r2SCAN+rVV10 run on 3-layer stack of WSi2N4 in AbBcBbA CaAbAaC AcCbCcA stacking, sites labeled bottom to top, uppercase for anions and lowercase for cations finished: van der Waals gap between the facing atomic planes of layers 1 and 2 from the bottom = 2.994 Å, van der Waals gap between the facing atomic planes of layers 2 and 3 from the bottom = 2.896 Å